Calculated properties

RPBE predicts that orthorhombic AgNbZrLi in #25 (at the lattice parameters of LiZrNbCu) has a density of states within about 0.2 eV of the Fermi energy of 0.846 states/eV per atom.